At the rev-vdW-DF2//r²SCAN+rVV10 level, the etch step (*C)2(*CH)CH + NF2(g) → (*C)2(*CH)C• + NHF2(g) (NF2• taking H) on diamond(100)-(2×1), with one H on each dimer atom (periodic slab with a lateral area of 1.01 nm²) (remark: r2SCAN+rVV10 missed its lab check on barriers; semilocal DFT tends to lower or remove radicals' barriers) shows an activation energy Ea with respect to the adsorbed reactant state of 0.89 eV, a transition-state energy relative to the separated reactants of 0.78 eV and a largest forward energy span between any two states of the reaction profile, including desorption of 1.43 eV.

At the ωB97M-V//r²SCAN+rVV10 level, the ligand transfer F* + SOCl2 → Cl* + SOFCl, which hands Cl to a top Li atom (originally bonded to 5 F) on LiF(100) (lateral cell area of 1.18 nm²) (remark: r2SCAN+rVV10 missed its lab check on barriers; a lower path may exist) shows an energy barrier from the adsorbed state of 1.34 eV, a transition-state energy relative to the separated reactants of 0.93 eV, an energy barrier of the back reaction from the adsorbed products of 1.27 eV and an effective activation energy Ea,eff (largest uphill climb from any state to a later one, desorption included) of 1.34 eV.

According to HSE06-D3(BJ)//r²SCAN+rVV10 with a CCSD(T) cluster correction, the etch step (*N)SiF3 + HCl(g) → *NH + SiClF3(g) (HCl breaking the last Si-N back bond; once the site has reacted with 2 HF) on (0001) face of beta-Si3N4 bearing 6.0 fluorine atoms and 6.0 NH groups per square nanometer (periodic slab with a lateral area of 1.50 nm²) (remark: r2SCAN+rVV10 missed its lab check on barriers) has an activation energy Ea with respect to the adsorbed reactant state of 1.59 eV, a transition-state energy relative to the separated reactants of 1.31 eV and an energy barrier for the back reaction from the adsorbed product complex of 1.83 eV.

At the HSE06-D3(BJ)//r²SCAN+rVV10 with a CCSD(T) cluster correction level, the reaction O-SiH2(NEt2)* + H2O → O-SiH(NEt2)(OH)* + H2 (co-reactant's ligand exchange; following O-H* + SiH2(NEt2)2 → O-SiH2(NEt2)* + HNEt2; the grafted Si is bonded to one O of the surface) on low-cristobalite SiO2(101) carrying 4.9 single (Q³) SiOH groups per 100 Å² (periodic cell with a 1.63 nm² cross section) (remark: r2SCAN+rVV10 missed its lab check on barriers; a higher saddle may lie on the way) shows a reaction barrier with respect to the adsorbed initial state of 1.85 eV, a transition-state energy relative to the separated reactants of 1.13 eV and a back-reaction barrier from the surface-bound products of 1.74 eV.